## prereaction complex for gas-phase formation of Zn(OH)₂ and C₂H₆ from Zn(C₂H₅)(OH) and H₂O by protonolysis, 2S+1 = 1
ωB97X-D3(BJ) results
zinc–carbon distance for the bond that the reaction cleaves: 1.95 Å
bond order (Mayer) of the Zn–C bond broken on going from reactants to products: 1.04
hydrogen–oxygen distance for the bond that the reaction cleaves: 0.96 Å
bond order (Mayer) of the H–O bond broken on going from reactants to products: 0.98
d(Zn–O) for the bond formed by the reaction: 2.31 Å
Zn–O Mayer BO (bond made in the reaction): 0.21